We ran HSE06+D3 on a freestanding sheet of γ′-GaSe (2 ML) and found that its electron affinity (EA) is 3.6 eV. In the lab, GaSe (phase not stated) shows an electron affinity of 3.35 eV. We ran HISS on a sheet of H3CdSI3 [P1] (1 layer) (remark: doubtful) and found that its electron affinity (EA) is 2.5 eV. When the (110) surface of Zn2CdO3 [Cmc21] (10.1 Å film) is calculated with HSE06@PBE, the electron affinity (EA) is 4.8 eV. When monoclinic VZrS4(010) [Pc, #7] (6.0-Å-thick slab) is calculated with BLYP, the electron affinity (EA) is 5.0 eV. When rhombohedral Pb3MgS2Se2(10-10) [R-3m, #166] (5.9-Å-thick slab) is calculated with HSE06, the electron affinity (EA) is 3.8 eV. We ran BLYP on hexagonal ZnCaPH(11-20) [P63mc, #186] (6.0-Å-thick slab) and found that its electron affinity (EA) is 2.6 eV. We ran LDA on the (100) surface of In2GaAlTe4 [I-42m] (16.6 Å film) (remark: doubtful: the cells may differ in a second way, such as a distortion that only some of them made, so their differences needn't come from the stated change) and found that its electron affinity (EA) is 5.0 eV. We ran r²SCAN on the (100) surface of ScBiO3 [Pnma] (11.7 Å film) and found that its electron affinity (EA) is 3.0 eV. When a freestanding sheet of rhombohedral HfLi2Cl6 [R-3, #148] (2 ML) is calculated with LDA, the electron affinity (EA) is 4.6 eV. We ran r²SCAN on cubic AlLiRb2H6(110) [Fm-3m, #225] (8.4-Å-thick slab) and found that its electron affinity (EA) is 1.9 eV. When the (101) surface of ScCuOS [P4/nmm] (13.2 Å film) is calculated with sX-LDA (remark: doubtful: the cells may differ in a second way, such as a distortion that only some of them made, so their differences needn't come from the stated change), the electron affinity (EA) is 3.4 eV. When the (001) surface of ZrSnO4 [C2/c] (5.7 Å film) is calculated with HSE06, the electron affinity (EA) is 3.1 eV. We ran GGA-PBEsol on tetragonal InP(001) [P42/mnm, #136] (18.7-Å-thick slab) and found that its electron affinity (EA) is 4.4 eV. Experimentally, InP (cubic, F-43m) has an electron affinity of 4.4 eV. When the (11-20) surface of ScMoO2 [R-3m] (6.0 Å film) is calculated with GGA-PBEsol, the electron affinity (EA) is 1.9 eV. When the (100) surface of Sr2CoPtO6 [I4/m] (10.5 Å film) is calculated with HSE06 (remark: doubtful), the electron affinity (EA) is 5.0 eV. When a freestanding sheet of GaSe2 is calculated with vdW-DF, the electron affinity (EA) is 3.6 eV. When trigonal SnCa2Te3(11-20) [P-3m1, #164] (8.9-Å-thick slab) is calculated with LDA, the electron affinity (EA) is 3.4 eV. We ran r²SCAN on cubic Cs2PoAt6(111) [Fm-3m, #225] (13.8-Å-thick slab) and found that its electron affinity (EA) is 4.3 eV. We ran HISS on monoclinic ZnHgCdS3(100) [P21, #4] (6.0-Å-thick slab) and found that its electron affinity (EA) is 3.5 eV. When the (100) surface of CdZn4S5 [Imm2] (3.8 Å film) is calculated with LDA, the electron affinity (EA) is 3.6 eV. We ran rVV10 on a freestanding sheet of monoclinic In3Bi2SbTe9 [Cm, #8] (number of layers: 1) and found that its electron affinity (EA) is 5.2 eV. We ran HSE06 on the (100) surface of Na2MgSnSe4 [I-4] (17.2 Å film) and found that its electron affinity (EA) is 3.9 eV. When monoclinic GaInTe3(010) [Cc, #9] (12.8-Å-thick slab) is calculated with HSE12s, the electron affinity (EA) is 4.2 eV. When orthorhombic HgTlCl3(010) [Pnma, #62] (6.4-Å-thick slab) is calculated with HSE06, the electron affinity (EA) is 3.2 eV.